Calculated properties

| Formula | Space group | System | Theory | Remark | Result |
|---|---|---|---|---|---|
| OH-terminated amorphous InGaZnO4 (6.9 OH nm⁻²) | - | surface O atom (bonded to Ga and In, and to Al of the adsorbate; 1.2 Å below the adsorbate-free surface's top heavy atom) beside the adsorbed product of the step O-AlMe2* + H2O → O-AlMe(OH)* + CH4 (earlier: AlMe3 monomer binds at O-H and loses Me as CH4), at a coverage of 0.86/nm² | r²SCAN on r²SCAN+rVV10 geometries | one small patch, and a learned potential made the glass; the surface is metastable, as it has a lower form; the product may have lower forms | Bader charge of O (ground state) -1.40 e; Bader charge of O (with the core hole, counting its charge) -0.83 e |
| gas-phase bond cleavage in WCl5(OH2)⁻ yielding WCl4(OH2) + Cl⁻ | - | - | ωB97M-V//ωB97X-D3(BJ) | not checked against measurements | dissociation energy at 0 K 2.50 eV |
| SiMe4 adsorbed on amorphous SiO2 with 4.1 Si-CH3 per nm² | - | coverage 0.69 × 10¹⁴ cm⁻², molecular state | r²SCAN+rVV10 | not checked against measurements; one small patch, and a learned potential made the glass | adsorption energy (negative if bound) -0.36 eV |
| gas-phase dissociative ionization e⁻ + Mo(EtCp)(CO) → Mo(EtCp)⁺ (rearranged) + CO + 2 e⁻ | - | - | PBE0-D3(BJ)//ωB97X-D3(BJ) | not checked against measurements | thermochemical threshold energy at 0 K 7.99 eV |
| gas-phase reaction As(OtBu)3 + NH3 → As(NH2)(OtBu)2 + tBuOH | - | - | PBE0-D3(BJ) | not checked against measurements | reaction enthalpy at 298 K 22.8 kJ/mol; reaction entropy at 298 K and 1 bar 42 J/(mol K) |
| aqueous Ti-O scission with the HF/H3O⁺ pair as the etchant (TiF3-OTi(OH)3 cluster for TiO2) | - | with 3 extra waters treated explicitly, 1 mol L⁻¹ preassembled etchant, metal first coordinates the incoming group | ωB97M-V/SMD//B3LYP-D4 | this method missed its lab check; includes the metal's uptake of water; the metal may hold too few waters; forms with a further bridge, which can be much lower, were left out | electronic energy of the reactant complex relative to the separated reactants -129.5 kJ/mol; electronic energy of the first transition state relative to the separated reactants (Ti-F forms and H transfer) -115.1 kJ/mol; electronic energy of the intermediate relative to the separated reactants (with the bond whole and a new group other than water on the metal) -180.3 kJ/mol; electronic energy of the second transition state relative to the separated reactants (Ti-O breaks) -126.8 kJ/mol; electronic energy of the product complex relative to the separated reactants -137.2 kJ/mol |
| amorphous InGaZnO_x (In/Ga/Zn molar ratio 3/1/1) | - | In atom (bonded to 5 O; 3.78 Å from the defect) at an O vacancy holding two H (charge +2; as one H on metal and a hydroxyl; the missing O was bonded to 1 In and 3 Zn; nearest metals In at 2.0 Å, Zn at 2.1 Å, Zn at 2.3 Å, Zn at 2.8 Å and Zn at 3.1 Å) | LAK on r²SCAN geometries | such values missed their lab check, which had only other elements; a learned potential made the glass | quadrupole coupling C_Q of ¹¹⁵In 155 MHz |
| NiSi | Pnma | self-supporting film (orientation (001), thickness 0.84 nm), atomic layers: 12, termination: Si on Ni (both surfaces), as-cut outer layer spacing: 0.59 Å, adsorbate: N (ordered, top surface), coverage: 5.9 atoms/nm², temperature: 300 K, current direction: [100] | RPBE on rescaled r²SCAN geometries | not checked against measurements; for the clean film: a slightly lower magnetic state may exist | ratio to the clean film's ballistic conductance (along the same crystal direction) 0.807 |
| Pb2ZrTiO6 | R3m | interstitial P | DD-RSH-CAM | a lower state may be missing; this method missed its lab check | highest stable charge 5 e |
| free-standing Hf0.5Zr0.5O2 slab (parent phase: polar orthorhombic Pca21, orientation: (100), cation layers: 8) | - | polar c axis, layer-by-layer Hf/Zr ordering, no adsorbates | one-shot HSE06 on r²SCAN+rVV10 orbitals and geometries | not checked against measurements | surface energy (mean of both faces) 1.46 J/m2; energy relative to the bulk monoclinic (P21/c) phase 356.2 meV per cation; energy of the crystal that it was cut from relative to the bulk monoclinic (P21/c) phase 66.1 meV per cation |
| (Al, Ta) co-doped rutile TiO2 with 1 Al and 1 Ta on Ti sites in 8 formula units | - | most stable configuration found, (101)-oriented film pseudomorphic on RuO2, P1 symmetry | r²SCAN+rVV10 | not checked against measurements; for one orientation of the dopants | share of O in the valence band edge 0.98; share of Ti in the conduction band edge 0.89; share of O in the conduction band edge 0.06; share of Ta in the conduction band edge 0.05 |
| TiAl3 | I4/mmm | Al vacancy (V_Al), Al3Ti-type structure | r²SCAN + transition-state theory with r²SCAN vibrations | this method missed its lab check on diffusion in compounds | log10 of the defect's own diffusion coefficient in cm²/s at 300 °C (along c) -13.1 |
| interstitial H near the interface of Si3N4 on the polar faces of Al0.25Ga0.75N | - | 3.6 Å into the Al0.25Ga0.75N from interface 1, the metal face, (0001), of Al0.25Ga0.75N against Si3N4, bonded to 1 N at charge +1, bonded to 1 Al + 2 Ga at charge -1 | HSE06 | one site in one model; shallow levels aren't counted; its depth differs with its charge | stable charge with the Fermi level at the VBM of Al0.25Ga0.75N 1 e; stable charge with the Fermi level at the CBM of Al0.25Ga0.75N -1 e |
| amorphous MoO3 surface bearing 4.1 OH groups per square nanometer, a model of the native oxide on Mo metal | - | reaction O-H* + Hf(OiPr)4 → O-Hf(OiPr)3* + iPrOH (Hf(OiPr)4 = tetraisopropoxohafnium), A = 1.46 nm², P = 10 Pa | transition-state theory on HSE06-D3(BJ)//r²SCAN+rVV10 | r2SCAN+rVV10 missed its lab check on sticking probabilities; an upper limit; includes a rearrangement of the surface; no saddle was found; one patch of a glass that a learned potential made; with estimated vibrations | log10 of the net rate per site in s⁻¹, ignoring competing reactions (150 °C) 4.1; log10 of the net rate per site in s⁻¹, ignoring competing reactions (250 °C) 4.1; log10 of the net rate per site in s⁻¹, ignoring competing reactions (350 °C) 4.0; log10 of the net rate per site in s⁻¹, ignoring competing reactions (450 °C) 3.7 |
| wurtzite-type ZnO containing Sc at 4.17% of cation sites and charge-balancing cation vacancies at 2.08% of cation sites | - | stress-free, Zn45Sc2O48 SQS supercell, one configuration, monodomain | PBEsol | not checked against measurements | piezoelectric constant e31 -0.53 C/m²; piezoelectric constant e15 -0.47 C/m²; piezoelectric constant e31,f of a clamped film -1.61 C/m² |
| pristine Ru(0001) | - | reaction TiCl4 → TiCl3* + Cl*, in-plane cell area 1.01 nm² | rev-vdW-DF2//r²SCAN+rVV10 | r2SCAN+rVV10 missed its lab check on barriers; a higher saddle may lie on the way; other bonds change too | activation barrier (from the adsorbed state) 0.19 eV; transition-state energy (relative to the separated reactants) -2.77 eV |
| amorphous Si3N4 with surface densities of 4.3 NH2 and 4.3 NH per nm² | - | reaction N-H* + Mo(MeCp)(CO)2(NO) → N-Mo(CO)2(NO)* + MeCpH (Mo(MeCp)(CO)2(NO) = dicarbonyl(methylcyclopentadienyl)(nitrosyl)molybdenum) at a full inhibitor layer of acetylacetone (enol) (bound by Hacac + NH2* → C5H7O2* + NH3; 3.4 per nm²), less one molecule per cell,, in-plane cell area 1.16 nm² | HSE06-D3(BJ)//r²SCAN+rVV10 | not checked against measurements; its edge-sharing tetrahedra may be unusually reactive; one patch of a glass that a learned potential made; the slab has a lower form | reaction energy (from the separated reactants to the adsorbed products) 1.24 eV |
| gaseous GaH2I | - | name: dihydridoiodogallium | binary-encounter-Bethe (BEB) theory on Hartree-Fock orbitals with an ωB97M-V threshold | not checked against measurements | peak total electron-impact ionization cross section 9.16 Å²; electron energy at the peak of the ionization cross section 58 eV |
| gaseous IrCl2 | - | - | ωB97M-V//PBE0-D3(BJ) | spin-orbit coupling is treated only roughly | energy of the broken-symmetry doublet relative to the quartet 55.7 kJ/mol |
| gaseous H3PO3 | - | name: phosphonic acid | ωB97X-D3(BJ) | - | Hirshfeld charge on each OH group -0.03 e; Hirshfeld charge on the PH group 0.51 e; Hirshfeld charge on the O atom that bears no H -0.43 e |
| monoclinic ZrO2(010) between TiN(001) electrodes with 5.5 more O per nm² | - | Zr atom (bonded to 8 O at 2.08 to 2.51 Å; 2.1 Å from the defect's centre; 3.1 Å into the monoclinic ZrO2(010) from the electrode's outer plane) at an O vacancy (2.0 Å into the monoclinic ZrO2(010) from the electrode's outer plane) in a stack | r²SCAN | one small model of the interface; includes a wider rearrangement of the stack; atoms move off their sites; the defect has rebonded away from its first site | Bader charge of Zr (ground state) 2.69 e; gain of electrons on the atom with a core hole (in the bands within about 1 eV of the Fermi level) 0.59 |
| H/Si(001)-(2×1) (fully covered apart from the reacting sites) | - | band of the Ge-N stretch of NH2 bonded to Ge (mixed with the wag of NH2 bonded to Ge; the higher in wavenumber of 2 such; one mode per cell) at the reacting site after the step NH3(g) → NH2* + H* (at the two atoms of one dimer (bare Ge and bare Ge)), 2.4 nm² per periodic cell | rev-vdW-DF2 | the product may have lower forms | harmonic wavenumber 646 cm-1 |
| Ni2Si | Pnma | off-stoichiometric, +0.2 at.% Si | RPBE + transition-state theory with r²SCAN vibrations | the same calculation in r2SCAN missed its lab check on diffusion in compounds; a lower path may exist | Arrhenius activation energy at 300 °C of the net-transport (not tracer) diffusivity of Si (along c) 0.92 eV; log10 of the net-transport (not tracer) diffusivity of Si in cm²/s at 100 °C (along c) -20.9; log10 of the net-transport (not tracer) diffusivity of Si in cm²/s at 300 °C (along c) -15.9; log10 of the net-transport (not tracer) diffusivity of Si in cm²/s at 400 °C (along c) -14.7 |
| surface reaction CH3OH(ads) + Br(ads) → CH3O(ads) + HBr(ads) on Mo(110) bearing 5.3 preadsorbed Br per nm² | - | slab cell with a surface area of 1.12 nm² | r²SCAN+rVV10//rev-vdW-DF2 | not checked against measurements; the layer rearranges into a higher form than its reference, and a lower one may exist | reaction energy (each species adsorbed separately) 0.86 eV |
| wurtzite ZnO with Mg on 50% of the cation sites | - | (0001) film at -2% biaxial strain, one quasi-random Zn24Mg24O48 cell | PBEsol | not checked against measurements | static permittivity perpendicular to c (at fixed strain) 7.09; static permittivity along c (at fixed strain) 7.89 |
| aqueous cleavage of the Si-O bond of Si(OH)2F-OSi(OH)3 (a cluster model of SiO2) by water (helped by NH4⁺) | - | associative attack at 1 molar etchant, with 3 more water molecules included explicitly | r²SCAN-D4/SMD//B3LYP-D4 | this method missed its lab check | Gibbs energy of the third intermediate relative to the separated reactants (adduct, 25 °C) 50.0 kJ/mol; Gibbs energy of the product complex relative to the separated reactants (25 °C) 20.9 kJ/mol |
| C | Fd-3m | negative Frank partial dislocation, b = 1/3⟨111⟩, line direction ⟨110⟩, stacking fault on (111), lowest-energy core structure found, dislocation dipole array with core separation 11 Å | HSE06 on r²SCAN geometries | this method missed its lab check | highest filled level above the bulk valence band (with a bulk gap of 5.29 eV) -0.06 eV; lowest empty level above the bulk valence band (with a bulk gap of 5.29 eV) 4.23 eV |
| TiN(001)/a-HfO2/TiN(001) stack | - | Hf atom (bonded to 6 O at 1.99 to 2.33 Å and 1 N at 2.42 Å; 2.6 Å into the amorphous HfO2 from the electrode's outer plane) in a stack | r²SCAN ΔSCF | atoms' shifts narrowly missed their lab check; one small model of the interface; the stack has a lower, rebuilt form; a final state screened by an electron from the metal, up to 1 eV under the poorly screened one; the oxide's binding energies are probably too high | difference of the Hf 4f binding energy from that of gaseous HfF4 (the solid's counted from the Fermi level, and the gas's from the vacuum level) -8.00 eV |
| TiC | Fm-3m | B bound to the Ti vacancy, B next to 4 C, host C displaced off the lattice sites, including the vacancy's formation, B taken from B2H6 with release of H2, removed Ti referred to the pure element | r²SCAN | not checked against measurements | solution energy (without zero-point energy) 5.52 eV; solution energy (with zero-point energy) 5.19 eV |
| Zr in place of one Rh atom 4.3 Å below the Rh(111) surface | - | - | BEEF-vdW on rescaled rev-vdW-DF2 geometries | the same calculation in rev-vdW-DF2 missed its lab check on pure metals | substitution energy (Zr taken from solid Zr, Rh returned to solid Rh) -2.19 eV |
| AlN (wurtzite), Zn content 25% and Ti content 25% of cation sites | - | fully relaxed, one Al24Zn12Ti12N48 SQS, uniform switching through the layered hexagonal (P6_3/mmc) structure | r²SCAN | not checked against measurements | switching barrier 125.9 meV per formula unit; energy of the reversed state relative to the start, with the dopants left in place 7.4 meV per formula unit; spontaneous polarization (half the charge switched along c) 124.9 μC/cm² |
| an isolated pair of neutral Pd and In atoms | - | lowest electronic state found, classical scattering by the repulsive part of the potential, by centre-of-mass energy | scalar-relativistic LDA | not checked against measurements | momentum-transfer cross section (at 100 eV) 5.24 Å²; momentum-transfer cross section (at 300 eV) 3.40 Å²; momentum-transfer cross section (at 1000 eV) 1.90 Å²; momentum-transfer cross section (at 3000 eV) 1.05 Å² |